DFT results

Formula  Symmetry  System  Method  Remark  Energy barrier to migration with the cell volume changed hydrostatically by -1.5% [eV]  Energy barrier to migration with the cell volume changed hydrostatically by +1.5% [eV]  Lowest migration barrier over all orientations under -2% biaxial strain in the (001) plane [eV]  Lowest migration barrier over all orientations under +2% biaxial strain in the (001) plane [eV]  Minimum hopping barrier among orientations at ε = -1% under uniaxial stress σ ∥ [110] [eV]  Minimum hopping barrier among orientations at ε = +1% under uniaxial stress σ ∥ [110] [eV]
CaF2  Fm-3m  Ga migration by the interstitial mechanism, path: the lowest for long-range travel, charge +1  r2SCAN  a rival form or path lies close; not checked against measurements  1.701  1.529  1.701  1.365  1.589  1.544